Simulation summary

According to ωB97M-V//ωB97X-D3(BJ), H⁺ fragment ion production via e⁻ + WO₂H → WO₂ + H⁺ + 2e⁻ in the gas phase (remark: not checked against measurements; spin-contaminated) has a thermochemical threshold Eth(0 K) of 16.78 eV.
At the ωB97M-V//ωB97X-D3(BJ) level, the gas-phase dissociative electron attachment e⁻ + Co(MeCp)(CO)2 → Co(MeCp)(CO)⁻ + CO (remark: not checked against measurements; the double hybrid and the other functionals disagree; spin-contaminated) shows a thermochemical threshold Eth(0 K) of 0.36 eV.
According to PBE0-D3(BJ)//ωB97X-D3(BJ), the gas-phase dissociative ionization e⁻ + SiH(OEt)2 → SiH(OEt)⁺ + OEt + 2 e⁻ (remark: not checked against measurements; a structure keeps a stray imaginary mode) has a thermochemical threshold Eth(0 K) of 11.42 eV.
According to ωB97M-V//ωB97X-D3(BJ), the gas-phase dissociative electron attachment e⁻ + SnCl3(NHtBu) → SnCl3 + NHtBu⁻ (remark: not checked against measurements) has a thermochemical threshold Eth(0 K) of 2.16 eV.
At the PBE0-D3(BJ)//ωB97X-D3(BJ) level, the gas-phase dissociative ionization e⁻ + HfF3Cl → HfF2Cl + F⁺ + 2 e⁻ (remark: not checked against measurements) shows a thermochemical threshold Eth(0 K) of 24.18 eV.
According to B2GP-PLYP-D3(BJ)//ωB97X-D3(BJ), the gas-phase dissociative electron attachment e⁻ + IrCp(C2H4)2 → IrCp(C2H4)⁻ + C2H4 (remark: not checked against measurements) has a thermochemical threshold Eth(0 K) of 1.40 eV.
At the PBE0-D3(BJ)//ωB97X-D3(BJ) level, the gas-phase ion-pair formation e⁻ + SiH2(OiPr) → SiH2⁻ + OiPr⁺ (rearranged) + e⁻ (remark: not checked against measurements) shows a thermochemical threshold Eth(0 K) of 8.22 eV.
At the PBE0-D3(BJ)//ωB97X-D3(BJ) level, the gas-phase ion-pair formation e⁻ + Hf(NMe2)2(NEtMe) → Hf(NMe2)2⁻ + NEtMe⁺ (rearranged) + e⁻ (remark: not checked against measurements) shows a thermochemical threshold Eth(0 K) of 8.92 eV.
At the CCSD(T)//ωB97X-D3(BJ) level, the gas-phase dipolar dissociation e⁻ + CoF(CO) → CoF⁻ + CO⁺ + e⁻ (remark: not checked against measurements) shows a thermochemical threshold Eth(0 K) of 14.47 eV.
At the B2GP-PLYP-D3(BJ)//ωB97X-D3(BJ) level, the gas-phase dissociative electron attachment e⁻ + InMe2(OMe) → InMe2⁻ + OCH3 (remark: not checked against measurements) shows a thermochemical threshold Eth(0 K) of 2.16 eV.
According to CCSD(T)//ωB97X-D3(BJ), the electron-induced dipolar dissociation of gaseous IrFCl into Cl⁻ and IrF⁺ (remark: not checked against measurements) has a thermochemical threshold Eth(0 K) of 9.97 eV.
At the CCSD(T)//ωB97X-D3(BJ) level, the gas-phase dissociative electron attachment e⁻ + SbCl2(SMe) → SbCl(SMe) + Cl⁻ (remark: not checked against measurements) shows a thermochemical threshold Eth(0 K) of -0.14 eV.
At the r2SCAN-D4//ωB97X-D3(BJ) level, the gas-phase dissociative electron attachment e⁻ + Mo(NtBu)2Me → Mo(NtBu)2 + CH3⁻ (remark: not checked against measurements; a ground state's spin is unsure) shows a thermochemical threshold Eth(0 K) of 2.94 eV.
According to PBE0-D3(BJ)//ωB97X-D3(BJ), the gas-phase ion-pair formation e⁻ + CoI → Co⁺ + I⁻ + e⁻ (remark: not checked against measurements) has a thermochemical threshold Eth(0 K) of 7.44 eV.
At the PBE0-D3(BJ)//ωB97X-D3(BJ) level, the gas-phase dissociative electron attachment e⁻ + GaCl2(NEt2) → GaCl2⁻ + NEt2 (remark: not checked against measurements) shows a thermochemical threshold Eth(0 K) of 0.00 eV.
At the PBE0-D3(BJ)//ωB97X-D3(BJ) level, gas-phase negative ion formation via e⁻ + IrHF₂ → IrHF + F⁻ (remark: not checked against measurements; a ground state's spin is unsure) shows a thermochemical threshold Eth(0 K) of 1.51 eV.
At the B2GP-PLYP-D3(BJ)//ωB97X-D3(BJ) level, the gas-phase dissociative ionization e⁻ + AlMe2(acac) → AlMe(acac) + CH3⁺ + 2 e⁻ (acac: acetylacetonato) (remark: not checked against measurements) shows a thermochemical threshold Eth(0 K) of 13.47 eV.
According to ωB97M-V//ωB97X-D3(BJ), the gas-phase dipolar dissociation e⁻ + ScCl₃(C₂H₄) → ScCl₃⁻ + C₂H₄⁺ + e⁻ (remark: not checked against measurements; unsure, as CCSD(T) disagrees) has a thermochemical threshold Eth(0 K) of 9.14 eV.
According to B2GP-PLYP-D3(BJ)//ωB97X-D3(BJ), the gas-phase dissociative electron attachment e⁻ + Si(O)MeCl → SiMeCl + O⁻ (remark: not checked against measurements) has a thermochemical threshold Eth(0 K) of 4.77 eV.
At the ωB97M-V//ωB97X-D3(BJ) level, the gas-phase dissociative ionization e⁻ + Mo(C6H6) → Mo + C6H6⁺ + 2 e⁻ (remark: not checked against measurements) shows a thermochemical threshold Eth(0 K) of 10.26 eV.
According to r2SCAN-D4//ωB97X-D3(BJ), the gas-phase dissociative ionization e⁻ + B(OEt) → B + OEt⁺ (rearranged) + 2 e⁻ (remark: not checked against measurements) has a thermochemical threshold Eth(0 K) of 12.47 eV.
At the CCSD(T)//ωB97X-D3(BJ) level, gas-phase negative ion formation via e⁻ + SnH₂F₂ → SnH₂F + F⁻ (remark: not checked against measurements) shows a thermochemical threshold Eth(0 K) of 1.78 eV.
At the CCSD(T)//ωB97X-D3(BJ) level, the gas-phase electron-impact dissociative ionization e + MgH(NH₂) → MgH⁺ + NH₂ + 2e (remark: not checked against measurements) shows a thermochemical threshold Eth(0 K) of 10.58 eV.
At the PBE0-D3(BJ)//ωB97X-D3(BJ) level, the gas-phase dissociative ionization e⁻ + WF4(OH) → WF4 + OH⁺ + 2 e⁻ (remark: not checked against measurements) shows a thermochemical threshold Eth(0 K) of 16.99 eV.
At the PBE0-D3(BJ)//ωB97X-D3(BJ) level, the gas-phase ion-pair formation e⁻ + SnH3(iPr) → SnH3⁻ + iPr⁺ + e⁻ (remark: not checked against measurements) shows a thermochemical threshold Eth(0 K) of 7.99 eV.
According to r2SCAN-D4//ωB97X-D3(BJ), the gas-phase dissociative ionization e⁻ + MoOBr2 → MoBr2⁺ + O + 2 e⁻ (remark: not checked against measurements) has a thermochemical threshold Eth(0 K) of 15.06 eV.
According to B2GP-PLYP-D3(BJ)//ωB97X-D3(BJ), the gas-phase dissociative ionization e⁻ + GaH2(OiPr) → GaH(OiPr)⁺ + H + 2 e⁻ (remark: not checked against measurements) has a thermochemical threshold Eth(0 K) of 10.06 eV.
According to PBE0-D3(BJ)//ωB97X-D3(BJ), the gas-phase dissociative electron attachment e⁻ + SiMe3 → SiMe2⁻ + CH3 (remark: not checked against measurements) has a thermochemical threshold Eth(0 K) of 2.28 eV.
According to r2SCAN-D4//ωB97X-D3(BJ), gas-phase negative ion formation via e⁻ + Al(CF₃)Cl₂ → Al(CF₃)Cl + Cl⁻ (remark: not checked against measurements) has a thermochemical threshold Eth(0 K) of 1.34 eV.
According to ωB97M-V//ωB97X-D3(BJ), the gas-phase ion-pair formation e⁻ + MoCpBr2 → MoBr2⁻ + Cp⁺ + e⁻ (remark: not checked against measurements) has a thermochemical threshold Eth(0 K) of 9.57 eV.
According to r2SCAN-D4//ωB97X-D3(BJ), Cl⁺ fragment ion production via e⁻ + NbFCl₂ → NbFCl + Cl⁺ + 2e⁻ in the gas phase (remark: not checked against measurements) has a thermochemical threshold Eth(0 K) of 17.49 eV.
At the PBE0-D3(BJ)//ωB97X-D3(BJ) level, the gas-phase dissociative ionization e⁻ + AcOtBu → CH3C(O)OC(CH3)2⁺ + CH3 + 2 e⁻ (parent molecule: tert-butyl acetate) shows a thermochemical threshold Eth(0 K) of 9.90 eV.